Calculated properties

clean Ru(0001) surface, bis(ethylcyclopentadienyl)ruthenium adsorbed on a full inhibitor layer of hexamethyldisilazane (bound by SiMe3(NHSiMe3) → Si2C6H18N* + ½ H2; 1.9 per nm²), 1.57 nm² cell
functional: r²SCAN+rVV10
remark: not checked against measurements
molecular adsorption energy (negative if bound): -0.71 eV

bare TiN(100), bis(ethylcyclopentadienyl)ruthenium adsorbed on a full inhibitor layer of pivalic acid (bound by tBuCOOH → C5H9O2* + ½ H2; 3.9 per nm²), 1.78 nm² cell
functional: rev-vdW-DF2//r²SCAN+rVV10
remark: not checked against measurements; its electronic state is in doubt; the reference layer relaxed to a lower form
molecular adsorption energy (negative if bound): -0.47 eV

amorphous SiO2 with 4.1 OH per nm², HfCl4 adsorbed on a full inhibitor layer of butyltrihydroxysilane (bound by Si(nBu)(OH)3 + H* → SiC4H11O2* + H2O; 2.8 per nm²), 1.45 nm² cell
functional: rev-vdW-DF2//r²SCAN+rVV10
remark: not checked against measurements; one patch of a glass that a learned potential made; the slab has a lower form
molecular adsorption energy (negative if bound): -1.34 eV

clean Cu(111) surface, MoCl5 adsorbed on a full inhibitor layer of pyridine (bound by pyridine → C5H4N* + ½ H2; 4.7 per nm²), less one molecule per cell,, 1.48 nm² cell
functional: rev-vdW-DF2//r²SCAN+rVV10
remark: not checked against measurements
molecular adsorption energy (negative if bound): -2.61 eV

amorphous Al2O3 with 7.2 OH per nm², WCl5 adsorbed on a full inhibitor layer of (dimethylamino)trimethylsilane (bound by SiMe3(NMe2) + H* → SiC3H9* + C2H7N; 2.7 per nm²), 1.11 nm² cell
functional: r²SCAN+rVV10
remark: not checked against measurements; one patch of a glass that a learned potential made; the slab has a lower form
molecular adsorption energy (negative if bound): -0.68 eV

2×1-reconstructed Si(100) with both atoms of each dimer terminated by one H apiece, trichloro(cyclopentadienyl)hafnium adsorbed, 1.18 nm² cell
functional: HSE06-D3(BJ)//r²SCAN+rVV10
remark: not checked against measurements
molecular adsorption energy (negative if bound): -0.67 eV

clean Mo(110) surface, butanal adsorbed, 1.12 nm² cell
functional: r²SCAN+rVV10
molecular adsorption energy (negative if bound): -2.60 eV

amorphous HfO2 with 6.7 OH per nm², phenylphosphonic acid adsorbed, 1.19 nm² cell
functional: r²SCAN+rVV10
remark: not checked against measurements; one patch of a glass that a learned potential made
molecular adsorption energy (negative if bound): -2.12 eV